DFT results

HSE06+D3 predicts that In3GaSe4 (space group Cm) has a theoretical E_gap of 1.21 eV.

r²SCAN gives the (100) surface of HgZnSe2 (space group Pna21) (7.2 Å film) an electron affinity of 4.37 eV.